Calculated properties

crystal	symmetry	case	observed	functional	result
Tm2GeTe4	P2/c, no. 13	-	-	r2SCAN+rVV10	crystal density 6.95 g/cm³; decomposition energy (negative if stable) 60 meV per atom
BaTi3Ga5	C2/m, no. 12	-	-	r²SCAN	magnetic moment per atom 0.0 Bohr magnetons per atom
Mo3O5	P21/c, no. 14	-	-	r2SCAN+U	crystal density 6.47 g/cm³; decomposition energy (negative if stable) 43 meV per atom; DOS at EF 0.02 per eV per atom
Nb2PdSn2	Pma2, no. 28	-	-	r²SCAN	crystal density 9.00 g/cm³; decomposition energy (negative if stable) 54 meV per atom; cohesive energy (E_coh) 4.97 eV/atom; DOS at EF 0.64 per eV per atom
Bi2Ni2O5	C2/m, no. 12	-	-	r2SCAN+U+rVV10	crystal density 8.33 g/cm³
LiAlH4	Pnc2	-	LiAlH4 (P21/c): cohesive energy = 1472.7 kJ/mol (298.15 K, atomisation enthalpy at 298 K); LiAlH4 (monoclinic, P21/c): density = 0.917 g/cm³	r²SCAN	crystal density 1.26 g/cm³; decomposition energy (negative if stable) 6 meV per atom; cohesive energy (E_coh) 2.64 eV/atom
CuMg2InTe4	I-42m, no. 121	light: 638, lifetime: 1, gap: HSE06, bands: semilocal	-	a photovoltaic cell's simulation (drift-diffusion, with HSE06's gap and AMSET on r2SCAN's bands)	PCE under a 638 nm laser 48.5 %; Voc under 638 nm laser irradiation 1.17 V; short-circuit current density Jsc normalized to laser irradiance at 638 nm 493 mA/W; PV cell fill factor under monochromatic laser light at 638 nm 84 %
Pt2TiGe	P63/mmc, no. 194	-	-	r²SCAN	magnetic moment per atom 0.0 Bohr magnetons per atom